Calculated properties

formula	symmetry	case	method	heat of formation [eV atom⁻¹]
tetragonal Cu15Al16S32	No. 81	nonmagnetic calculation	r2SCAN meta-GGA	-0.97